Calculated properties

Q: What does r²SCAN ΔSCF on r²SCAN+rVV10 geometries give for a surface Hf atom (bonded to 6 O, and to Cl of the adsorbate; 1.2 Å below the adsorbate-free surface's top heavy atom) beside the adsorbed product of the step O-H* + Si2Cl6 → O-Si(SiCl3)Cl2* + HCl (SiCl3 = trichlorosilyl) on OH-terminated m-HfO<sub>2</sub>(001) (7.6 bridging OH nm⁻²) (coverage 0.95 per nm²) (remark: its lab check passed, but had no case like this; the product may have lower forms; less sure for a transition metal in a compound)?
A: The ΔBE(Hf 4f7/2) vs. the substrate peak is 0.39 eV, the initial-state component of the Hf 4f7/2 binding energy shift with respect to the substrate line is 0.31 eV and the relaxation contribution to the Hf 4f7/2 chemical shift with respect to the substrate peak is 0.08 eV.